Computed values

Within hybrid DFT (HSE06), SnPS3 [R-3] (-3% uniaxial strain along [11-20], other dimensions held) is found to have a calculated energy band gap of 2.0 eV.
orthorhombic tridymite (silica) [C2221, orthorhombic] (-1% (001) biaxial strain) was studied in DD-RSH-CAM, where its calculated energy band gap equals 11.0 eV. In experiments on unstrained SiO2 (amorphous, fused silica), the band gap is 9.0 eV (298 K).